Calculated properties

DFT (r2SCAN) predicts that Co₅Fe₆Mn (Cmmm) has a Fermi-level DOS projected onto Mn 3d orbitals (per eV per Mn atom) of 1.04, a Fermi-level DOS projected onto Fe 3d orbitals (per eV per Fe atom) of 0.38 and a Fermi-level DOS projected onto Co 3d orbitals (per eV per Co atom) of 0.25.
DFT (r2SCAN) gives Sn₄Zn₃IrSr₂ (P4̄m2) a Fermi-level DOS projected onto Sr 4d orbitals (per eV per Sr atom) of 0.40, a Fermi-level DOS projected onto Ir 5d orbitals (per eV per Ir atom) of 0.96, a Fermi-level DOS projected onto Zn 3d orbitals (per eV per Zn atom) of 0.011, a Fermi-level DOS projected onto Sn 5s orbitals (per eV per Sn atom) of 0.064 and a Fermi-level DOS projected onto Sn 5p orbitals (per eV per Sn atom) of 0.40.
DFT (r2SCAN) predicts that Sn₃VNb₁₂ (Pmmm) has a Fermi-level DOS projected onto Nb 4d orbitals (per eV per Nb atom) of 1.08, a Fermi-level DOS projected onto V 3d orbitals (per eV per V atom) of 0.76, a Fermi-level DOS projected onto Sn 5s orbitals (per eV per Sn atom) of 0.026 and a Fermi-level DOS projected onto Sn 5p orbitals (per eV per Sn atom) of 0.17.
DFT (r2SCAN) predicts that ZnCuRh₁₄ (P4/mmm) has a Fermi-level DOS projected onto Rh 4d orbitals (per eV per Rh atom) of 1.43, a Fermi-level DOS projected onto Cu 3d orbitals (per eV per Cu atom) of 0.85 and a Fermi-level DOS projected onto Zn 3d orbitals (per eV per Zn atom) of 0.033.
DFT (r2SCAN) predicts that W₃TiP₄ (Pm) has a Fermi-level DOS projected onto Ti 3d orbitals (per eV per Ti atom) of 0.88, a Fermi-level DOS projected onto W 5d orbitals (per eV per W atom) of 0.78 and a Fermi-level DOS projected onto P 3p orbitals (per eV per P atom) of 0.13.
DFT (r2SCAN) gives GaZnLa₆ (I4/mmm) a Fermi-level DOS projected onto La 5d orbitals (per eV per La atom) of 0.65, a Fermi-level DOS projected onto La 4f orbitals (per eV per La atom) of 0.095, a Fermi-level DOS projected onto Zn 3d orbitals (per eV per Zn atom) of 0.008, a Fermi-level DOS projected onto Ga 4s orbitals (per eV per Ga atom) of 0.015 and a Fermi-level DOS projected onto Ga 4p orbitals (per eV per Ga atom) of 0.54.
DFT (r2SCAN) gives Al₉Pt₂La₃ (Immm) a Fermi-level DOS projected onto La 5d orbitals (per eV per La atom) of 0.77, a Fermi-level DOS projected onto La 4f orbitals (per eV per La atom) of 0.058, a Fermi-level DOS projected onto Pt 5d orbitals (per eV per Pt atom) of 0.17 and a Fermi-level DOS projected onto Al 3p orbitals (per eV per Al atom) of 0.23.
DFT (r2SCAN) predicts that Ca8La (I4/mmm) has a Fermi-level DOS projected onto Ca 3d orbitals (per eV per Ca atom) of 0.56, a Fermi-level DOS projected onto La 5d orbitals (per eV per La atom) of 1.08 and a Fermi-level DOS projected onto La 4f orbitals (per eV per La atom) of 0.062.